First-principles data

Sr2Pd2Pt in Immm was studied in r²SCAN, where its V_zz at the Sr nucleus equals -4.69 ×10²¹ V/m², its quadrupole asymmetry parameter for strontium equals 0.37, its absolute value of eQV_zz/h at the strontium nucleus equals 34.6 MHz, its highest zero-field quadrupole resonance frequency of the Sr nuclei equals 5.71 MHz, its V_zz at the Pd nucleus equals 12.1 ×10²¹ V/m² and its quadrupole asymmetry parameter for palladium equals 0.38.